Simulation summary

We ran DFT (r2SCAN) on the Sc5SiS4(100) surface (#87) (top layer half a layer of ScS, then ScS, ScS and ScSi) and found that its vacuum work function is 2.8 eV.

We ran DFT (r2SCAN) on the CuRh2La2Ge3(010) surface (#38) (top layer CuRh2La2Ge3, then CuRh2La2Ge3) and found that its vacuum work function is 3.5 eV.

We ran DFT (r2SCAN) on the (111) surface of EuSn3 (Pm-3m) (ending in EuSn3 over EuSn3) and found that its vacuum work function is 3.7 eV.

When the Bi3Ba2(011) surface (#71) (top layer Bi, then Ba) is calculated with r2SCAN+rVV10, the vacuum work function is 3.3 eV.